Calculated properties

crystal	symmetry	method	K_0 [GPa]
CsKRb2Te2 (cesium potassium rubidium telluride)	P-3m1	GGA-PBEsol	14
intermetallic Rh2CuAl	P4/mmm	GGA-PBEsol	218